C₇H₃ClN₂O₂ (P1̄) (under 1.5 GPa) was studied in GW (G₀W₀@HSE06), where its theoretical band gap equals 5.75 eV.

PbSn₂HgTe₄ (Imma) (Imma ordering, 62% unlike pairs) was studied in DFT (LDA) (remark: doubtful: it includes the strain energy of another functional's geometry), where its energy relative to the P2/m order equals 2.147 meV/atom.